Calculated properties

1. Zr2GeSiO8 in Cmm2, on the lattice of Zr2TiSiO8: DFT-PBE lowest zone-centre optic mode frequency (negative when imaginary) 42.16 cm⁻¹, average high-frequency dielectric constant 4.845, directionally averaged long-wavelength refractive index 2.201
2. In<sub>6</sub>P<sub>5</sub>As in C222, -0.8% biaxial strain in the (001) plane: DFT-PBE lowest zone-centre optic mode frequency (negative when imaginary) 56.72 cm⁻¹